Computed values

DFT (r2SCAN) predicts that solute Be atoms in rhenium [P6<sub>3</sub>/mmc] (remark: this method missed its lab check on differences between solutes) has a Q<sub>vac</sub> (equilibrium, from the most stable site) of 4.64 eV.

optB88-vdW//rev-vdW-DF2 predicts that AlI<sub>3</sub>* on Al/Sc-terminated Al<sub>3</sub>Sc(111) precovered with 7.7 Br*/nm² (1.16 nm² of surface per periodic cell) (remark: the same calculation in rev-vdW-DF2 missed its lab check on clean surfaces) has an adsorption energy, with more negative values meaning stronger binding of -0.85 eV.

hybrid DFT (HSE06) predicts that interstitial H near the interface of Si3N4 on Si(111) (1.3 Å into the amorphous Si3N4 from interface 2, bonded to 1 N at charge +1, bonded to 1 N at charge -1) (remark: one site in one model; its rebonding leaves an atom further out short of a bond; the H stays a proton, with its electrons on the stack's own atoms) has a total spin magnetisation in charge state -1 of 0.00 μB, a shortest bond length of the H atom, to N, charge state -1 of 1.011 Å and an IAO charge of the H atom, charge state -1 of 0.32 e.

HSE06 ΔSCF on r2SCAN geometries predicts that the nearest metal to an H on metal at an O vacancy holding one H (charge -1; with two electrons trapped on metals) in a-In-Zn-O (cation ratio In:Zn = 1:3) (remark: not checked against measurements; a learned potential made the glass; without the cell's charged background, about 0.2 eV higher per unit of positive charge; most sites may ionize in a larger cell; some sites aren't minima in HSE06; some sites include a lasting rearrangement of the glass; most sites are probably less stable than at charge +1) has a mean Zn 2p core-level binding-energy shift over 23 Zn sites (relative to the Zn mean in the defect-free film) of 0.04 eV, a lower end of the range of Zn 2p binding-energy shifts ΔE<sub>b</sub> at 23 Zn sites (zero at the Zn mean of the film without defects) of -0.38 eV and a highest Zn 2p core-level shift among 23 Zn sites, relative to the mean Zn 2p binding energy of the defect-free film of 0.62 eV.

RPBE//rev-vdW-DF2 predicts that SiH3CH3 adsorbed on Si-terminated PtSi(011) (axes b < a < c) precovered with 3.8 CH3 per nm² (1.58 nm² of surface per periodic cell) (remark: the same calculation in rev-vdW-DF2 missed its lab check on clean surfaces) has an adsorption energy, with more negative values meaning stronger binding of 0.21 eV and a coverage-induced change in adsorption energy from the clean surface (positive if weaker) of 0.05 eV.

transition-state theory with Eckart tunneling on PW6B95-D3(BJ)//ωB97X-D3(BJ) predicts that the gas-phase ligand exchange TiH(N(CH3)2)2Cl + SiH4 → TiH2(N(CH3)2)2 + SiH3Cl (remark: not checked against measurements; a lower saddle may exist; one step's saddle wasn't found in DFT) has a log10(k<sub>∞</sub>/cm³ molecule⁻¹ s⁻¹) at 100 °C of -30.0, a log10(k<sub>∞</sub>/cm³ molecule⁻¹ s⁻¹) at 200 °C of -26.7, a log10(k<sub>∞</sub>/cm³ molecule⁻¹ s⁻¹) at 300 °C of -24.5 and a log10(k<sub>∞</sub>/cm³ molecule⁻¹ s⁻¹) at 400 °C of -22.9.

DFT (r2SCAN) gives the point defect Os<sub>Ti</sub> in titanium [P6<sub>3</sub>/mmc] (remark: not checked against measurements) a heat of solution of Os from bulk osmium of -0.46 eV.

ωB97M(2) with measured sublimation enthalpies predicts that the reaction Co(acac)2(g) + BH3(g) → Co(s) + BH2OC(CH3)(CHC(CH3)(O))(g) + 2 C2H4(g) + CO2(g) (acac: acetylacetonate) (remark: the same calculation in ωB97M-V missed its lab check) has a Δ<sub>r</sub>H(298 K) of -0.74 eV.

DD-PBE0 on HSE06 geometries predicts that the (Sc<sub>Hf</sub> + Mg<sub>Hf</sub>) complex in monoclinic hafnia (charge 0, spin 1/2, about C1 symmetry, nucleus: O with 1 O at 1.33 Å, 1 Mg at 2.28 Å and 1 Hf at 2.31 Å, 1.33 Å from the atom with the most spin) has an isotropic ¹⁷O HFCC of -37.2 MHz, an anisotropic ¹⁷O hyperfine coupling constant b (A∥ = a + 2b) of -77.0 MHz and an atomic spin population (Voronoi partitioning) of 0.429 electrons.

DFT (PBEsol) gives the band of the O-H stretch of hydrogen-bonded OH bonded to Hf and Si (one mode per cell) at the reacting site before the step O-HfCl3* + Me2NNH2 → O-HfCl2(NHNMe2)* + HCl (earlier: HfCl4 binds at O-H and loses Cl as HCl) on α-cristobalite SiO<sub>2</sub>(101) surface with 4.9 single silanol groups per nm² (cell covering 1.6 square nanometres) (remark: such values missed their lab check in r2SCAN+rVV10) a harmonic frequency of 3267 cm^-1.

ωB97M-V/SMD//B3LYP-D4 predicts that the aqueous cleavage of the Si-N bond of Si(NH2)2F-NHSiH3 (a cluster model of silicon nitride) by HF2⁻ with NH4⁺ (3 further explicit waters, etchant at 1 mol/L, its parts already together, associative path) (remark: this method missed its lab check; in ωB97M-V/SMD it lies below a neighboring minimum, so is no barrier from that side) has a ΔG of TS1 for Si-F bond formation at 25 °C with respect to the separate reactants of 23.5 kJ/mol.

hybrid DFT (HSE06) predicts that Al on C's site next to Mg on C's site in C [Fd-3m] (charge +1, spin 1, about C3v symmetry, nucleus: Mg with 6 C at 1.99 to 2.25 Å and 1 Al at 2.12 Å, part of the defect, 1.99 Å from the atom with the most spin) (remark: the isotropic part lacks core polarization) has a principal value of A(²⁵Mg) with the lowest magnitude of 12.7 MHz, a ²⁵Mg HFC principal component A<sub>ii</sub> (middle in magnitude) of 12.7 MHz and a principal value of A(²⁵Mg) with the greatest magnitude of 18.0 MHz.

r2SCAN+rVV10 gives Hf<sub>0.5</sub>Zr<sub>0.5</sub>O<sub>2</sub>:Be (Pca2₁, 3.12% cation-site substitution, 1.56% of O sites vacant for charge balance) (-2% biaxially strained (111) film, disorder represented by a single Zr<sub>16</sub>Hf<sub>15</sub>BeO<sub>63</sub> SQS, concerted polarization flip, polar and spacer layers exchanging roles) (remark: not checked against measurements) a polarisation switching barrier of 39.5 meV per formula unit, an end-point energy difference of the switching path (final minus initial) at fixed dopant arrangement of 14.2 meV per formula unit, a spontaneous polarization P<sub>s</sub> (half the switched charge along c) of 51.9 μC/cm2 and a P<sub>s</sub> (⊥ film plane) of 31.0 μC/cm2.

TASK on r2SCAN geometries gives 4H-SiC (P63mc) doped with 7.6×10²⁰ cm⁻³ S (1.56% of the Si sublattice) (periodic array of neutral dopants, hexagonal site beside 4 C, at the undoped r2SCAN lattice, site symmetry m, no SOC) (remark: not checked against measurements; another form is close in energy, and other methods may prefer it; one dopant per cell can't show mixed charge states) a host-band free-carrier count per dopant of 0.00.

DFT (r2SCAN) predicts that Cd on Nb's site in Nb4N3 [I4/mmm] (the lowest of the inequivalent sites) has a net Bader charge of cadmium of 0.59 e, a magnetic moment on the Cd atom of 0 μB, a V<sub>rel</sub> of 3.7 Å³, a shortest Cd-N interatomic distance of 2.33 Å and a shortest Cd-Nb interatomic distance of 2.83 Å.

DFT (r2SCAN) predicts that the point defect Al<sub>Sc</sub> in bixbyite scandia (Sc site with O coordination number 6 and average bond distance 2.12 Å, supercell moment 0 μB for charge 0, 1 μB for charge -1) (remark: one charge would lose its carrier to a band) has a ΔQ (0/-1) of 1.88 amu^½ Å and a maximum displacement of any atom between the q = 0 and q = -1 geometries of 0.12 Å.

r2SCAN+rVV10 predicts that the etch step (*N)SiF3 + HCl(g) + NH3(g) → *NH + NH3(g) + SiClF3(g) (HCl breaking the last Si-N back bond, with NH3 as the proton's relay; once the site has reacted with 2 HF) on (0001) surface of β-Si<sub>3</sub>N<sub>4</sub> terminated by NH<sub>2</sub> (6.0 nm⁻²) and NH (6.0 nm⁻²) (computational cell spanning 1.50 nm² in the surface plane) has an equilibrium length of the product's new N-H bond of 1.01 Å.

HSE06 on r2SCAN geometries predicts that an O atom (bonded to 1 In, 1 Ga and 1 Zn; 2.56 Å from the defect) at interstitial H (charge -1; as a hydroxyl; nearest metals Zn at 2.4 Å, Zn at 2.4 Å, In at 2.6 Å, In at 2.7 Å and Ga at 3.1 Å) in amorphous 5:1:6 indium-gallium-zinc oxide (remark: such values missed their lab check; a learned potential made the glass; it may ionize in a larger cell; metals trap two of the electrons, and in HSE06 such forms are almost never as stable as charge +1) has a ¹⁷O quadrupole coupling constant (C_Q) of 5.24 MHz.

HSE06 ΔSCF on r2SCAN+rVV10 geometries predicts that an O atom (in O2; bonded to O, and to Ge of the surface; one of 2 alike) of reacted O2 (inserted into a surface Ge-Ge bond) on germanium (100) surface (2×1) whose dimers each carry one hydrogen atom and one OH group, with all the groups on the same side of the row (at a coverage of 0.78/nm²) (remark: other products may be lower; less sure, as electrons probably drifted into a level that the hole pulls down) has a binding energy E<sub>b</sub> of the oxygen 1s level with respect to the vacuum level of the surface without adsorbates (calibrated to one measured line) of 536.14 eV.

DFT (PBEsol) predicts that Ni replacing Ti at the (131) twin boundary of C54-type TiSi<sub>2</sub> (areal solute density 1.37 atoms/nm², lattice parameters ordered a < b < c) (remark: not checked against measurements) has a segregation energy relative to the equivalent site in bulk TiSi<sub>2</sub> (negative if bound), most stable site of -0.75 eV.

PBEsol on HSE06 geometries predicts that the point defect Cr<sub>Hf</sub> in ordered Hf<sub>0.5</sub>Zr<sub>0.5</sub>O<sub>2</sub> [Pc] (polar orthorhombic phase, Hf and Zr in alternate (001) planes, charge +1, spin 1/2, about C1 symmetry, nucleus: Cr with 6 O at 1.61 to 2.13 Å, part of the defect and with the most spin) (remark: may be spin-contaminated) has an atomic spin population (Voronoi partitioning) of 1.018 electrons.

transition-state theory on PBEsol with r2SCAN+rVV10's prefactor predicts that a single In atom adsorbed on Cu(110) (remark: the same calculation in r2SCAN+rVV10 missed its lab check on barriers) has a hop frequency per pathway in the easiest direction at 25 °C of 3.5e+08 s⁻¹, a hop frequency per pathway in the easiest direction at 100 °C of 1.9e+09 s⁻¹, a hop frequency per pathway in the easiest direction at 250 °C of 1.3e+10 s⁻¹ and a hop frequency per pathway in the easiest direction at 400 °C of 3.7e+10 s⁻¹.

HSE06 on r2SCAN geometries predicts that an O atom (bonded to 2 In and 1 Ga; 2.76 Å from the defect) at interstitial H (charge -1; as H on metal; nearest metals Ga at 1.5 Å, Ga at 1.7 Å, Ga at 2.9 Å, In at 3.0 Å and In at 3.3 Å) in a-In-Ga-O (cation ratio In:Ga = 1:1) (remark: such values missed their lab check; a learned potential made the glass; usually not the lowest form at this charge) has a ¹⁷O quadrupole coupling constant (C_Q) of 6.48 MHz.

ωB97M-V//ωB97X-D3(BJ) predicts that the gas-phase dissociation MnCp(CO)(SMe2)⁻ (in loosely held pieces) → Mn(CO)(SMe2)⁻ (rearranged) + Cp (remark: not checked against measurements; a ground state's spin is unsure; spin-contaminated) has an energy change on dissociation at 0 K of 0.75 eV.

r2SCAN+rVV10 predicts that the reaction O-H* + SnBr4 → O-SnBr3* + HBr (first ligand exchange) on hydroxylated rutile SnO2(110), with 4.7 terminal OH and 4.7 bridging OH per nm² (1.29 nm² cell) (remark: not checked against measurements; sensitive to the slab's thickness) has an adsorption energy prior to reaction, negative for binding of -0.66 eV, an E<sub>rxn</sub> (separated products vs. separated reactants) of 0.17 eV, a ΔE<sub>rxn</sub> from the separated reactants to the adsorbed products, prior to desorption of -0.18 eV and a desorption energy of the gas-phase product of 0.35 eV.

hybrid DFT (HSE06) gives the point defect Bi<sub>Si</sub> in hafnon (hafnium orthosilicate) a nearest-neighbour Bi–O distance, charge state +1 of 1.90 Å, an off-center displacement of Bi (charge state +1) of 0.13 Å, a nearest-neighbour Bi–O distance, charge state 0 of 2.00 Å, an off-center displacement of Bi (charge state 0) of 0.48 Å, a nearest-neighbour Bi–O distance, charge state -1 of 2.08 Å and an off-center displacement of Bi (charge state -1) of 0.61 Å.

hybrid DFT (HSE06) gives the (Te<sub>Si</sub> + S<sub>Si</sub>) complex in silicon (charge +1, spin 1/2, about Cs symmetry, nucleus: Si with 4 Si at 2.35 to 2.37 Å, 5.87 Å from the atom with the most spin, mean of 2 alike) (remark: probably depends on the cell's size; sensitive to the k-mesh; the isotropic part lacks core polarization) an A<sub>iso</sub>(²⁹Si) of -16.8 MHz and an anisotropic ²⁹Si hyperfine constant b (A∥ = a + 2b) of -0.52 MHz.

hybrid DFT (HSE06) predicts that near-interfacial V_O defect with one N atom added, a-ZrO<sub>2</sub> on a-SiO<sub>2</sub> (0.3 Å from interface 1 on the amorphous ZrO<sub>2</sub> side) (remark: one site in one model; the defect moves or rebonds away from this site; includes a wider rearrangement of the stack; this method missed its lab check) has a (+3/+1) charge transition level above the a-ZrO<sub>2</sub> VBM of 1.45 eV.

detailed balance with unit sticking on rev-vdW-DF2 predicts that C6H6 adsorbed on Mo/Si-terminated tetragonal MoSi2(110) (remark: this method missed its lab check on binding energies) has a log10 k<sub>des</sub> (s⁻¹) at 200 °C of 7.8, a log10 k<sub>des</sub> (s⁻¹) at 300 °C of 9.1 and a log10 k<sub>des</sub> (s⁻¹) at 400 °C of 9.9.

DFT (r2SCAN) gives an O atom (bonded to 1 In, 1 Ga and 1 Zn; 3.41 Å from the defect) at an O vacancy (charge 0; the missing O was bonded to 2 Ga and 1 Zn; nearest metals Ga at 1.6 Å, Zn at 1.7 Å, Ga at 2.2 Å, Ga at 2.6 Å and In at 3.3 Å) in amorphous In-Ga-Zn oxide (In:Ga:Zn = 1:4:1) (remark: such values missed their lab check; a learned potential made the glass) a ¹⁷O quadrupole coupling constant (C_Q) of -3.94 MHz and an asymmetry parameter η of the electric field gradient tensor of 0.85.

r2SCAN-D4/SMD//B3LYP-D4 predicts that the aqueous oxidation of the Ge-Ge bond of GeH3-GeH3 (a cluster model of germanium) by H2O2 with NH3 (3 extra explicit H2O, preassociated etchant at 1 mol/L, concerted oxidation) (remark: this method missed its lab check) has a reactant-complex free energy at 25 °C, referenced to the free reactants of 26.8 kJ/mol, a relative Gibbs energy of the TS referenced to separated reactants (2 Ge-O bonds formed, Ge-Ge bond broken, O-O bond broken, 25 °C) of 103.9 kJ/mol and a G(product complex) − G(separated reactants) at 25 °C of -313.0 kJ/mol.

r2SCAN+rVV10 predicts that the reaction Al-O + HBr → Al-Br + H-O of one molecule with one Al-O bond in a-Al<sub>3</sub>O<sub>3</sub>N (attack at Al bearing 2 O and 2 N, one 1.76 Å bond chosen as representative, leaving O attached to 3 Al with its other bonds 93° and 137° from it) (remark: not checked against measurements; a learned potential made the glass; other bonds change too; the search is unsure in glasses with a metal) has a ΔE(free molecule + empty glass → pre-reaction complex) of 4.51 eV.